{"compound": "Hg4S2SeTe", "space_group": "P-4m2, #115", "method": "r2SCAN", "bulk modulus [GPa]": 51}
{"compound": "PdTe", "space_group": "Fm-3m", "method": "PET-OMAD-S (machine-learned potential)", "bulk modulus [GPa]": 109}
{"compound": "TiSnPt2S8", "space_group": "P2/m, #10", "method": "r2SCAN+rVV10", "bulk modulus [GPa]": 43}
{"compound": "WPd3", "space_group": "Pm-3n", "method": "PET-OMat-S (machine-learned potential)", "bulk modulus [GPa]": 214}
{"compound": "NbMoF6", "space_group": "P4/mmm", "method": "PET-OMat-S (machine-learned potential)", "bulk modulus [GPa]": 85}
{"compound": "TiRhPtCu", "space_group": "Pmmm", "method": "SG4", "bulk modulus [GPa]": 232}
{"compound": "Au4Ag5", "space_group": "I4/mmm, #139", "method": "SevenNet-0 (machine-learned potential)", "bulk modulus [GPa]": 108}
{"compound": "V2FeGaN", "space_group": "P4/mmm", "method": "PBEsol", "remark": "doubtful: the cell is unstable against strain in DFT", "bulk modulus [GPa]": 223}